With DFT (PBEsol), we obtain for WTiC (space group I-4m2, No. 119) a second-order elastic constant C33 of 307.1 GPa, a second-order elastic constant C44 of 99.95 GPa, a Drude ħω_p (rms average over x, y and z) of 3.190 eV, a Drude ħω_p (ab-plane component) of 3.325 eV, a Drude plasma frequency for light polarized along c of 2.900 eV and a product of resistivity and electron mean free path, averaged over directions of 15.12 10⁻¹⁶ Ω m².
Calculations on cubic aluminium arsenide with HSE06@PBE yield a calculated minimum direct energy gap of 2.807 eV. In the lab, it shows a smallest direct gap of 2.95 eV (zincblende, 300 K).